Simulation summary

Compound  Functional  Remark  Result
TiN(100) with one Ti at 2.2 Å depth replaced by Rh  rev-vdW-DF2  -  height of Rh relative to the top atomic plane of the clean surface -2.04 Å; off-centre displacement of the rhodium atom 0.16 Å; r(Rh–nearest N) 2.14 Å; r(Rh–nearest Ti) 2.82 Å; q_Bader(Rh) 0.51 e; Δr_max (host atoms) 0.36 Å
Rh substituting for one Ti atom in the first layer of the Ti(0001) surface  rev-vdW-DF2  magnetic, but relaxed without spin  height of Rh relative to the top atomic plane of the clean surface -0.30 Å; off-centre displacement of the rhodium atom 0.65 Å; r(Rh–nearest Ti) 2.51 Å; q_Bader(Rh) -1.76 e; Δr_max (host atoms) 0.18 Å
single Rh-on-Al antisite defect 4.3 Å under the RhAl(110) surface with Al/Rh termination  rev-vdW-DF2  -  height of Rh relative to the top atomic plane of the clean surface -4.29 Å; off-centre displacement of the rhodium atom 0.02 Å; distance from the Rh atom to its nearest Rh neighbor 2.61 Å; r(Rh–nearest Al) 2.94 Å; q_Bader(Rh) -0.32 e; Δr_max (host atoms) 0.09 Å